formula & system & theory & remark & thermochemical threshold energy at 0 K [eV] \\
\hline
ionizing collision of an electron with a free GeF$_{2}$Br molecule producing GeFBr + F⁺ + 2e & - & CCSD(T)//ωB97X-D3(BJ) & not checked against measurements & 20.45 \\
ionizing collision of an electron with a free H$_{2}$NCH$_{2}$CH$_{2}$NH$_{2}$ molecule producing NH$_{2}$CH$_{2}$CH$_{2}$NH + H⁺ + 2e & parent molecule: ethylenediamine & B2GP-PLYP-D3(BJ)//ωB97X-D3(BJ) & this method's mean absolute error is over its lab check's limit & 17.69 \\
ionizing collision of an electron with a free SiOF molecule producing SiO + F⁺ + 2e & - & PBE0-D3(BJ)//ωB97X-D3(BJ) & not checked against measurements & 21.09 \\
the gas-phase ion-pair formation e⁻ + TiF3(NH2) → TiF3⁺ + NH2⁻ + e⁻ & - & r2SCAN-D4//ωB97X-D3(BJ) & not checked against measurements & 12.18 \\
the gas-phase dissociative ionization e⁻ + BCl(NH2) → B(NH2) + Cl⁺ + 2 e⁻ & - & PBE0-D3(BJ)//ωB97X-D3(BJ) & not checked against measurements & 17.00 \\
gas-phase ion-pair formation e⁻ + ZnEt(SMe) → ZnEt⁺ + SMe⁻ + e⁻ & - & ωB97M-V//ωB97X-D3(BJ) & not checked against measurements & 8.51 \\
gas-phase dissociative ionization e⁻ + MeOCH2CH2OMe → CH3OCH2CH2⁺ (rearranged) + OCH3 + 2 e⁻ & parent molecule: 1,2-dimethoxyethane & CCSD(T)//ωB97X-D3(BJ) & - & 9.59 \\
gas-phase dissociative electron attachment e⁻ + MoO2Cl(NMe2) → MoO2Cl⁻ + NMe2 & - & ωB97M-V//ωB97X-D3(BJ) & not checked against measurements; a ground state's spin is unsure & 0.97 \\
the gas-phase dissociative ionization e⁻ + ZrEtCl2 → ZrCl2 + C2H5⁺ + 2 e⁻ & - & PBE0-D3(BJ)//ωB97X-D3(BJ) & not checked against measurements & 11.10 \\
polar dissociation of an isolated AuCl(CO) molecule to Au(CO)⁺ and Cl⁻ by electron impact & - & CCSD(T)//ωB97X-D3(BJ) & not checked against measurements & 8.61 \\
gas-phase ion-pair formation e⁻ + ZnH(hmds) → Zn(hmds)⁺ + H⁻ + e⁻ & hmds: bis(trimethylsilyl)amido & r2SCAN-D4//ωB97X-D3(BJ) & not checked against measurements & 10.04 \\
gas-phase dissociative electron attachment e⁻ + GeMe2(tBu) → GeMe(tBu)⁻ + CH3 & - & r2SCAN-D4//ωB97X-D3(BJ) & not checked against measurements & 1.23 \\